First-principles data

* NaYF4 [P3]: PET-MAD corrected by r2SCAN specific enthalpy of fusion 304 kJ/kg